Within r2SCAN meta-GGA, Hg2SbZr (I-4m2) is found to have an elastic tensor component C13 of 66.72 GPa, an elastic tensor component C33 of 135.8 GPa, an elastic tensor component C44 of 17.80 GPa, a Poisson's ratio (Voigt–Reuss–Hill average) of 0.366, a polycrystalline P-wave velocity of 3.337 km s⁻¹ and a polycrystalline transverse sound velocity of 1.534 km s⁻¹.
S4Se2Sn2V (P-3m1) was studied in vdW-DF2, where its net spin moment equals 0.11 Bohr magnetons per atom.
Within DFT (PBEsol), LaFe4Al8 (I4/mmm) (-1.5% biaxial strain in the (001) plane) is found to have a volume of 14.4 Å³/atom.
Within DFT (PBEsol), CoFe6MnNi6Pt2 (Cm) is found to have an E_f of -0.01 eV per atom.